* hexagonal BN, Al(B)-C(B) associate, at the experimental lattice parameters, charge state -1: r2SCAN (remark: such values missed their lab check) initial-state chemical shift of the nitrogen 1s binding energy for one atom 1.0 Å from the centre of the defect, referenced to the perfect lattice -0.52 eV, initial-state chemical shift of the nitrogen 1s binding energy for one atom 1.8 Å from the centre of the defect, referenced to the perfect lattice -2.06 eV, initial-state chemical shift of the nitrogen 1s binding energy for one atom 2.2 Å from the centre of the defect, referenced to the perfect lattice 0.77 eV, initial-state chemical shift of the nitrogen 1s binding energy for one atom 2.3 Å from the centre of the defect, referenced to the perfect lattice -2.20 eV, initial-state chemical shift of the nitrogen 1s binding energy for one atom 3.0 Å from the centre of the defect, referenced to the perfect lattice 0.84 eV, initial-state chemical shift of the nitrogen 1s binding energy for one atom 3.3 Å from the centre of the defect, referenced to the perfect lattice -1.50 eV